First-principles data

Task: estimate the r2SCAN on r2SCAN+rVV10 geometries result for a surface Al atom (bonded to 3 N, and to O of the adsorbate; 0.1 Å below the adsorbate-free surface's top heavy atom) beside intact adsorbed EtOH on clean AlN(10-10) surface (adsorbed at a surface density of 1.08 × 10¹⁴ per cm²) (remark: at best metastable, as a reacted form is lower).
Answer: Q_Bader of Al (ground state) 2.41 e and Bader charge of Al with the core hole (hole charge included) 2.73 e

Q: What does rev-vdW-DF2 give for the band of the O-H stretch of hydrogen-bonded OH bonded to two Hf (one mode per cell) at the reacting site before the step O-H* + SiMe2(NMe2)2 → O-SiMe2(NMe2)* + HNMe2 on (-111) facet of monoclinic HfO2 hydroxylated to 2.3 terminal and 2.3 bridging OH sites per nm² (lateral cell size 1.3 nm²) (remark: such values missed their lab check in r2SCAN+rVV10)?
A: The harmonic normal-mode frequency is 2949 cm^-1.